Formula, Space group, Method, Remark, top zone-centre optical mode [1/cm]
TaSi5C5Sn, P3m1, PET-OMat-S (machine-learned potential), without LO-TO splitting, 914
Ag2AlGaS4, I-4, PET-MAD-S 1.6 (machine-learned potential), without LO-TO splitting, 419